First-principles data

Calculations on TaNb<sub>2</sub>VO<sub>10</sub> (#38) with r2SCAN meta-GGA (remark: without LO-TO splitting) yield a highest zone-center phonon frequency of 996 cm⁻¹. Calculations on KNaMgF<sub>4</sub> (#107) with SevenNet-l3i5 (machine-learned potential) yield a lowest optical phonon at the zone centre (negative if imaginary) of -65.67 cm⁻¹. Calculations on IrNi<sub>2</sub>Cu (#63) with optB88-vdW yield a net magnetic moment of 0.13 μB per atom. With MACE-MPA-0 (machine-learned potential), we obtain for K5Sr2As3 (I4/mmm) an elastic constant C44 of 9.99 GPa, a Poisson's ratio (Hill average) of 0.255, a longitudinal speed of sound in a polycrystal of 3.419 km/s, a transverse speed of sound in a polycrystal of 1.960 km/s and an elastic Debye temperature of 196.6 K.